DFT results

* NiSi(010) slab with one Al atom substituted at the Ni site 0.1 Å below its Ni/Si-terminated surface, c > a > b cell setting: r²SCAN+rVV10 on rescaled rev-vdW-DF2 geometries (remark: the same calculation in rev-vdW-DF2 missed its lab check on pure metals) substitution energy (Al taken from solid Al, Ni returned to ferromagnetic solid Ni) 0.36 eV, segregation energy (from the like site 5.0 Å deep, negative if this site is favored) -1.75 eV
* one P solute atom at a substitutional site 2.0 Å under the FM Ni(111) surface: BEEF-vdW on rescaled rev-vdW-DF2 geometries (remark: the same calculation in rev-vdW-DF2 missed its lab check on pure metals) substitution energy (P taken from gaseous PH3 minus 3/2 H2, Ni returned to ferromagnetic solid Ni) -0.99 eV, segregation energy (from the like site 4.0 Å deep, negative if this site is favored) 0.02 eV
* S replacing one Si atom at a depth of 0.6 Å in Ni-terminated δ-Ni2Si(100), axis convention b < a < c, S relaxes away from the substitutional site: rev-vdW-DF2 (remark: this method missed its lab check on pure metals; the clean slab may be magnetic) substitution energy (S taken from gaseous H2S minus H2, Si returned to solid Si) -0.64 eV
* F in place of one Mo atom in the top plane of the Mo(100) surface, F relaxes off the site: RPBE on rescaled rev-vdW-DF2 geometries (remark: the same calculation in rev-vdW-DF2 missed its lab check on pure metals; metastable, as the impurity lies lower away from the site) substitution energy (F taken from gaseous HF minus ½ H2, Mo returned to solid Mo) -0.17 eV, segregation energy (from the like site 4.6 Å deep, negative if this site is favored) -4.59 eV
* Hf substituting for one Ir atom at a depth of 2.2 Å in Ir(111): RPBE on rescaled rev-vdW-DF2 geometries (remark: the same calculation in rev-vdW-DF2 missed its lab check on pure metals) substitution energy (Hf taken from solid Hf, Ir returned to solid Ir) -3.02 eV, segregation energy (from the like site 4.4 Å deep, negative if this site is favored) -0.67 eV
* Mo atom occupying an Ti site in amorphous Ti47N33O20, mean of the per-site values: PBEsol on r²SCAN geometries (remark: not checked against measurements; a learned potential made the glass) substitution energy (against bulk Mo and bulk Ti) 2.37 eV
* As in place of one Si atom 3.1 Å below the Si-terminated C54-TiSi2(111) surface, axes a < b < c: RPBE on rescaled rev-vdW-DF2 geometries (remark: the same calculation in rev-vdW-DF2 missed its lab check on pure metals; the clean surface is partly reconstructed) substitution energy (As taken from gaseous AsH3 minus 3/2 H2, Si returned to solid Si) -0.14 eV, segregation energy (from the like site 4.4 Å deep, negative if this site is favored) 0.04 eV
* one iodine atom incorporated on the tungsten sublattice of tetragonal WSi2 at 5.1 Å below the silicon-terminated (112) face: rev-vdW-DF2 (remark: this method missed its lab check on pure metals; metastable, as a structure with a displaced host atom lies lower) substitution energy (I taken from gaseous HI minus ½ H2, W returned to solid W) 6.95 eV
* CoSi(100) slab with one Sb atom substituted at the Co site 0.9 Å below its Co/Si-terminated surface, Sb displaced from the lattice site after relaxation: r²SCAN+rVV10 on rescaled rev-vdW-DF2 geometries (remark: the same calculation in rev-vdW-DF2 missed its lab check on pure metals; the slab may have a lower magnetic state; the clean slab may be magnetic) substitution energy (Sb taken from gaseous SbH3 minus 3/2 H2, Co returned to ferromagnetic solid Co) -1.41 eV
* one bromine atom incorporated on the molybdenum sublattice of tetragonal MoSi2 at 3.1 Å below the silicon-terminated (112) face, Br displaced from the lattice site after relaxation: BEEF-vdW on rescaled rev-vdW-DF2 geometries (remark: the same calculation in rev-vdW-DF2 missed its lab check on pure metals; metastable, as a structure with a displaced host atom lies over 1 eV lower) substitution energy (Br taken from gaseous HBr minus ½ H2, Mo returned to solid Mo) 6.48 eV
* W in place of one Si atom 1.9 Å below the Si-terminated TaSi2(10-12) surface: rev-vdW-DF2 (remark: this method missed its lab check on pure metals) substitution energy (W taken from solid W, Si returned to solid Si) 2.03 eV, segregation energy (from the like site 4.2 Å deep, negative if this site is favored) -0.30 eV
* γ-TiAl(110) slab with one Zn-for-Al substitution 2.7 Å from its Al-terminated surface, (hkl) based on the 4-atom cell: rev-vdW-DF2 (remark: this method missed its lab check on pure metals) substitution energy (Zn taken from solid Zn, Al returned to solid Al) 0.38 eV, segregation energy (from the like site 5.5 Å deep, negative if this site is favored) -0.01 eV
* Cu in place of one Rh atom 4.3 Å below the Rh(111) surface: BEEF-vdW on rescaled rev-vdW-DF2 geometries (remark: the same calculation in rev-vdW-DF2 missed its lab check on pure metals) substitution energy (Cu taken from solid Cu, Rh returned to solid Rh) 0.46 eV
* Ni in place of one Si atom 6.1 Å below the Si-terminated CoSi2(111) surface: r²SCAN+rVV10 on rescaled rev-vdW-DF2 geometries (remark: the same calculation in rev-vdW-DF2 missed its lab check on pure metals; the thin clean slab is slightly more stable with its upper planes slid) substitution energy (Ni taken from ferromagnetic solid Ni, Si returned to solid Si) 0.90 eV
* single Ta-for-Al substitution in the surface plane of Al3Sc(111) with mixed Al/Sc termination: r²SCAN+rVV10 on rescaled rev-vdW-DF2 geometries (remark: the same calculation in rev-vdW-DF2 missed its lab check on pure metals) substitution energy (Ta taken from solid Ta, Al returned to solid Al) 1.97 eV, segregation energy (from the like site 4.9 Å deep, negative if this site is favored) 0.51 eV
* Al-terminated NiAl(100) with one Ni atom 4.3 Å below the surface replaced by Cl: rev-vdW-DF2 (remark: this method missed its lab check on pure metals; the clean slab may be magnetic) substitution energy (Cl taken from gaseous HCl minus ½ H2, Ni returned to ferromagnetic solid Ni) 3.90 eV
* single N-for-Si substitution in the terminating Si plane of ZrSi2(021), axes c < a < b, N relaxes off the site: BEEF-vdW on rescaled rev-vdW-DF2 geometries (remark: the same calculation in rev-vdW-DF2 missed its lab check on pure metals) substitution energy (N taken from gaseous NH3 minus 3/2 H2, Si returned to solid Si) 0.35 eV, segregation energy (from the like site 5.6 Å deep, negative if this site is favored) -2.08 eV
* Ga substituting for one Nb atom at a depth of 2.2 Å in Nb(110): r²SCAN+rVV10 on rescaled rev-vdW-DF2 geometries (remark: the same calculation in rev-vdW-DF2 missed its lab check on pure metals) substitution energy (Ga taken from gaseous GaH3 minus 3/2 H2, Nb returned to solid Nb) -2.10 eV, segregation energy (from the like site 4.6 Å deep, negative if this site is favored) 0.36 eV
* Sb substituting for one Al atom at a depth of 2.8 Å in Al-terminated RuAl(100): rev-vdW-DF2 (remark: this method missed its lab check on pure metals) substitution energy (Sb taken from gaseous SbH3 minus 3/2 H2, Al returned to solid Al) -0.16 eV, segregation energy (from the like site 5.8 Å deep, negative if this site is favored) 0.22 eV
* Ti substituting for one Ru atom at a depth of 4.2 Å in Ru(0001): RPBE on rescaled rev-vdW-DF2 geometries (remark: the same calculation in rev-vdW-DF2 missed its lab check on pure metals) substitution energy (Ti taken from solid Ti, Ru returned to solid Ru) -0.92 eV
* B in place of one N atom 0.8 Å below the N-terminated ε-TaN(10-11) surface: BEEF-vdW on rescaled rev-vdW-DF2 geometries (remark: the same calculation in rev-vdW-DF2 missed its lab check on pure metals) substitution energy (B taken from gaseous BH3 minus 3/2 H2, N returned to gaseous NH3 minus 3/2 H2) 0.74 eV, segregation energy (from the like site 4.8 Å deep, negative if this site is favored) -0.08 eV
* F substituting for one Si atom at a depth of 3.0 Å in Si-terminated NiSi2(111), F displaced from the lattice site after relaxation: BEEF-vdW on rescaled rev-vdW-DF2 geometries (remark: the same calculation in rev-vdW-DF2 missed its lab check on pure metals) substitution energy (F taken from gaseous HF minus ½ H2, Si returned to solid Si) 1.38 eV, segregation energy (from the like site 4.6 Å deep, negative if this site is favored) -0.31 eV
* Cu substituting for one Rh atom at a depth of 2.3 Å in Al/Rh-terminated RhAl(110): r²SCAN+rVV10 on rescaled rev-vdW-DF2 geometries (remark: the same calculation in rev-vdW-DF2 missed its lab check on pure metals) substitution energy (Cu taken from solid Cu, Rh returned to solid Rh) 1.70 eV, segregation energy (from the like site 4.3 Å deep, negative if this site is favored) -0.43 eV
* Ti_Si in Ti5Si3(0001) (Si/Ti termination, site depth 2.6 Å): BEEF-vdW on rescaled rev-vdW-DF2 geometries (remark: the same calculation in rev-vdW-DF2 missed its lab check on pure metals) substitution energy (Ti taken from solid Ti, Si returned to solid Si) 2.71 eV, segregation energy (from the like site 5.1 Å deep, negative if this site is favored) -0.32 eV
* Pt substituting for one Cu atom at a depth of 5.4 Å in Cu(100): BEEF-vdW on rescaled rev-vdW-DF2 geometries (remark: the same calculation in rev-vdW-DF2 missed its lab check on pure metals) substitution energy (Pt taken from solid Pt, Cu returned to solid Cu) -0.59 eV
* C in place of one Si atom 2.1 Å below the Sc-terminated ScSi(010) surface, axes c < a < b: rev-vdW-DF2 (remark: this method missed its lab check on pure metals) substitution energy (C taken from gaseous CH4 minus 2 H2, Si returned to solid Si) 3.20 eV
* Al-terminated Al3Ta(110) with one Ta atom 1.3 Å below the surface replaced by Ag, Ag displaced from the lattice site after relaxation: BEEF-vdW on rescaled rev-vdW-DF2 geometries (remark: the same calculation in rev-vdW-DF2 missed its lab check on pure metals) substitution energy (Ag taken from solid Ag, Ta returned to solid Ta) 1.33 eV, segregation energy (from the like site 4.0 Å deep, negative if this site is favored) -0.45 eV
* Al atom occupying an Ru site in amorphous Ru70Ta30, mean of the per-site values: RPBE on r²SCAN geometries (remark: not checked against measurements; a learned potential made the glass) substitution energy (against bulk Al and bulk Ru) -0.77 eV
* substitutional Br at the Si site 4.2 Å below the Si-terminated (011) surface of MnP-type RhSi, c > a > b cell setting: BEEF-vdW on rescaled rev-vdW-DF2 geometries (remark: the same calculation in rev-vdW-DF2 missed its lab check on pure metals; a whole plane shifted sideways, so it may depend on the slab's size) substitution energy (Br taken from gaseous HBr minus ½ H2, Si returned to solid Si) 3.43 eV
* Rh atom occupying an Cu site in amorphous Cu50Zr50, mean of the per-site values: r²SCAN (remark: not checked against measurements; a learned potential made the glass) substitution energy (against bulk Rh and bulk Cu) -1.27 eV
* one Cl-for-Al substitution 2.3 Å deep in θ-CuAl2(001) with Al termination, Cl displaced from the lattice site after relaxation: rev-vdW-DF2 (remark: this method missed its lab check on pure metals; metastable, as a structure with a displaced host atom lies over 1 eV lower) substitution energy (Cl taken from gaseous HCl minus ½ H2, Al returned to solid Al) 1.84 eV, segregation energy (from the like site 4.7 Å deep, negative if this site is favored) 0.24 eV
* single As-for-W substitution in the uppermost atomic plane of W(110): BEEF-vdW on rescaled rev-vdW-DF2 geometries (remark: the same calculation in rev-vdW-DF2 missed its lab check on pure metals) substitution energy (As taken from gaseous AsH3 minus 3/2 H2, W returned to solid W) -1.88 eV, segregation energy (from the like site 4.4 Å deep, negative if this site is favored) -2.92 eV